Pd4In3 (R-3) was studied in HSE12s, where its calculated bandgap equals 0.00 eV.

Ag2Co2TiSe6 (P-31m) was studied in PBEsol, where its crystallographic density D_x equals 6.695 g/cc, its average distance from each atom to its closest neighbor equals 2.482 Å, its lattice parameter a equals 6.045 Å, its c equals 6.703 Å and its average nearest-neighbor distance at the 6-coordinate Co site equals 2.400 Å.

PuNTe (P4/nmm, #129) was studied in HSEsol, where its magnetic moment equals 1.15 μB/atom.

Within SevenNet-l3i5+D3(BJ) (machine-learned potential), barium aluminum niobate (Fm-3m, #225) is found to have an aggregate compressional wave velocity V_P of 6.766 km s⁻¹, an isotropic aggregate V_S of 3.815 km s⁻¹ and an elastic-constant Debye temperature T_D of 538.7 K.

Within MVS, YFe2Ge2 (I4/mmm, #139) is found to have a N(E) within ~0.2 eV of E_F of 0.672 states/eV per atom, a spin polarisation in the vicinity of the Fermi level of -53.46 % and a maximum local spin moment of 2.595 μ_B.

Within PBEsol, HfZrAg8 (C2/m) is found to have a calculated bandgap of 0.00 eV.

Within PBEsol, AuZn5 (P-62m, #189) is found to have a volume of 14.3 Å3/atom.

Within PBEsol, Be8Ta3Ti (Fmmm, #69) is found to have a N(E) within ~0.4 eV of E_F of 0.378 states/eV per atom, a G_Hill of 143.5 GPa, an E_Hill of 333.9 GPa, a Poisson's ratio (Voigt–Reuss–Hill average) of 0.163, an aggregate compressional wave velocity V_P of 6.605 km s⁻¹ and an isotropic aggregate V_S of 4.190 km s⁻¹.

Within r²SCAN, HfTiSi (P4/nmm, #129) is found to have a formation energy from the elements of -0.77 eV per atom.

Ga2Al4P3Sb3 (P-4m2, #115) (-1.2% equibiaxial strain in (001)) was studied in TASK, where its conduction-band effective mass equals 0.27 m_e.

SrFe2O6 (P63/mcm, #193) (in the SrRu2O6 lattice) was studied in r2SCANh, where its magnetic moment equals 0.67 μB/atom.

Within HSE06, TaCo2Ni (I-4m2, #119) is found to have a calculated bandgap of 0.00 eV.

Within LDA, Ba2Al7Sn (P-4m2, #115) (remark: doubtful: it includes the strain energy of another functional's geometry) is found to have a formation energy from the elements of -0.31 eV per atom.

ScInSe3 (R3m, #160) was studied in HSE06+D3(BJ), where its calculated bandgap equals 1.85 eV.

Co2Pt2Ni3Al7 (P4/mmm) (-2% biaxial strain in the (001) plane) was studied in PBEsol, where its out-of-plane strain ε_⊥ for the (001) orientation equals 3.168 %.

C2H8ClNOPb (P-1, #2) was studied in r2SCAN+rVV10, where its formation energy from the elements equals -0.14 eV per atom.

La2CuSn6 (Amm2, #38) (+3% equibiaxial strain in (001)) was studied in PBEsol, where its volume equals 27.2 Å3/atom.

Within TPSSh, AgNCO (P21/m, #11) (1.5 GPa) is found to have a calculated smallest direct gap of 4.060 eV.

Sr2Ca2Bi2Se (I4/mmm, #139) was studied in r2SCAN+rVV10, where its formation energy from the elements equals -1.38 eV per atom.

Ag4MoTe4 (I-42m) was studied in PET-OMat-S (machine-learned potential), where its lowest optical-branch frequency at the BZ center (negative for an imaginary mode) equals 27.47 1/cm.

Au3AsS4 (Pmn21, #31) was studied in PET-MAD-S 1.6 (machine-learned potential), where its volume equals 24.8 Å3/atom.

ZrSi4C3Ge2 (Imm2) was studied in PET-OMAD-S (machine-learned potential) (remark: doubtful: it includes the strain energy of another functional's geometry), where its formation energy from the elements equals 0.06 eV per atom.

Li7Cu (Fm-3m, #225) was studied in SevenNet-0 (machine-learned potential), where its volume equals 17.2 Å3/atom.

Sr3ZnBi2O9 (P-3m1, #164) was studied in PBEsol, where its lowest optical-branch frequency at the BZ center (negative for an imaginary mode) equals -174.3 1/cm.